DFT results

MS0 gives Sr2RhCdN in P4/mmm a volume per atom of 23 Å³/atom. HSE gives CHf2In2 in R-3m, no. 166 (ε_biax = +1.5% in the (0001) plane) a volume per atom of 20 Å³/atom.